First-principles data

With rev-vdW-DF2, we obtain for Mo((CH3)3CN)2Cl2 adsorbed on Mo(110) precovered with 5.7 CH3 per nm² (1.75 nm² cell) (remark: a ligand has nearly left the adsorbed molecule) a Bader charge on the adsorbate (net) of -1.62 e, a work function change upon adsorption, ΔΦ of 0.25 eV and a maximum harmonic vibrational wavenumber of the adsorbate of 3081 1/cm.